Calculated properties

Task: estimate the PET-MAD-S 1.6 (machine-learned potential) result for MgHgSe₂ (space group R3m) (remark: without LO-TO splitting).
Answer: highest optical phonon frequency at Γ 279 1/cm